Calculated properties

compound	symmetry	case	method	average volume per atom [Å³/atom]
trigonal intermetallic CoNiCuAl3	P3m1	(11-20) in-plane biaxial strain of +1.6%	r²SCAN+rVV10	12.1
B20-type MnGe	-	at 15 gigapascals	GGA-PBEsol	11.6
orthorhombic intermetallic ZrSc	Pbcm	superlattice with a 2 + 2 repeat	r²SCAN	24.0
tetragonal LiY2AuO2Te2	P-4m2	[100] axis strained uniaxially by +1.6%	SCAN	19.6